Simulation summary

Q: What does r2SCAN+rVV10 give for the (111) surface of ScAg2Al [Fm-3m]?
A: The surface energy per unit area is 1.59 J/m2.

Task: estimate the DFT (r2SCAN) result for Li2Ca3S4 [P63mc].
Answer: theoretical density 2.35 g/cc, formation energy with respect to competing phases 25 meV atom⁻¹ and crystal binding energy relative to isolated atoms 4.48 eV per atom

Q: What does DFT (r2SCAN) give for HoPdIn [P-62m]?
A: The formation energy is -0.91 eV per atom.

Q: What does DFT (r2SCAN) give for ZrCd2 [I4/mmm]?
A: The volume per atom is 21.1 Å³ per atom.

Task: estimate the PBE barriers and bonds in kinetic Monte Carlo result for Pd on Pd(100), at 325 K and 0.02 ML/s.
Answer: log₁₀ of the island number density in cm⁻² 13.12 and uncovered fraction of the seed surface after depositing 1 ML 15.2 %

Task: estimate the VASP (PBEsol with hybrid band edges) result for InSe–GaSe alloy (20% GaSe) doped with Cd to 10^15 cm⁻³ and grown at 650 °C at anion share 0.6 (remark: in holes, at the solubility limit).
Answer: log₁₀(doping limit/cm⁻³) 15.77

Q: What does band alignment in G0W0 (on r2SCAN's bands) give for the (0 0 1) surface plane of TlBiOF2 [P4/nmm]?
A: The ionisation potential of the most stable crystal face from one-shot GW is 6.42 eV and the G0W0 electron affinity is 2.19 eV.

Task: estimate the DFT-PBE result for LiAc2Ir3 [R-3m].
Answer: theoretical density 14.17 g/cc, formation energy with respect to competing phases 51 meV atom⁻¹, crystal binding energy relative to isolated atoms 5.58 eV per atom and density of states at the Fermi energy 0.67 per eV per atom